crystal; symmetry; method; result
K₂GeSe₄; No. 14; r2SCAN+rVV10; "germanium electric field gradient (Vzz) -8.75 ×10²¹ V/m²; asymmetry parameter η of the Ge EFG tensor 0.65; size of the Ge NMR quadrupolar coupling CQ 41.5 MHz; highest NQR transition frequency for Ge 6.67 MHz"
NaRu₂(P₂O₇)₂; No. 2; DFT-r2SCAN; "Bader partial charge averaged over Na sites 0.92 e; Bader partial charge averaged over Ru sites 1.89 e; Bader partial charge averaged over P sites 3.88 e; Bader partial charge averaged over O sites -1.45 e"
EuAgSeF; P4/nmm; DFT-r2SCAN; "resistivity–mean free path product along the worst axis 453 ×10⁻¹⁶ Ω m²; spin polarisation of the current 15 %"
ScCrCo₂Sb₂; No. 31; DFT-r2SCAN; "scandium electric field gradient (Vzz) -0.29 ×10²¹ V/m²; asymmetry parameter η of the Sc EFG tensor 0.24; size of the Sc NMR quadrupolar coupling CQ 1.54 MHz; highest NQR transition frequency for Sc 0.327 MHz; chromium electric field gradient (Vzz) 0.71 ×10²¹ V/m²; asymmetry parameter η of the Cr EFG tensor 0.57"
ZnMo₈O₁₀; No. 80; r2SCAN+U; CBM effective mass 6.50 m0
LaCo2; P6/mmm; DFT-r2SCAN; "Bader partial charge averaged over La sites 1.40 e; Bader partial charge averaged over Co sites -0.70 e"
Am₂Ti₃O₈; No. 12; r2SCAN+U; "Bader partial charge averaged over Am sites 1.85 e; Bader partial charge averaged over Ti sites 2.27 e; Bader partial charge averaged over O sites -1.31 e"
Fe₁₅Rh; No. 221; DFT-r2SCAN; "reflectance trough wavelength 400 nm; reflectance at the dip 48 %"
LaCuTe₂; No. 10; r2SCAN+rVV10; "dNN(Cu–Te) 2.62 Å; dNN(La–Te) 3.21 Å"
haradaite (SrVSi₂O₇); -; r2SCAN+U; "second-order elastic constant C11 252 GPa; second-order elastic constant C12 41.2 GPa; second-order elastic constant C13 77.3 GPa; second-order elastic constant C22 135 GPa; second-order elastic constant C23 36.0 GPa; second-order elastic constant C33 285 GPa"
V3Zn3Al; P63/m; DFT-r2SCAN; "size of the Zn NMR quadrupolar coupling CQ 12.1 MHz; highest NQR transition frequency for Zn 3.60 MHz; aluminum electric field gradient (Vzz) -2.53 ×10²¹ V/m²; asymmetry parameter η of the Al EFG tensor 0.27; size of the Al NMR quadrupolar coupling CQ 8.97 MHz; highest NQR transition frequency for Al 2.65 MHz"
Pd₃Ga₂; No. 139; DFT-r2SCAN; "L* value 77; a* value 9; b* (CIELAB color) 14; colour coordinate C* (CIELAB) 17"
C₈H₁₂O₄S; No. 4; DFT-r2SCAN; r2SCAN gap without SOC 4.19 eV
BaPt₂As₂; No. 11; DFT-r2SCAN; "Bader partial charge averaged over Ba sites 1.32 e; Bader partial charge averaged over Pt sites -0.61 e; Bader partial charge averaged over As sites -0.05 e"
Hf₂Rh₅Au; No. 55; DFT-r2SCAN; absorptive part ε2 of the interband dielectric function averaged from 800 to 2500 nm 38
Sr3CaBr8; R-3m; r2SCAN+rVV10; "electron effective mass in the ab plane 0.47 m0; effective electron mass in the c direction 0.60 m0"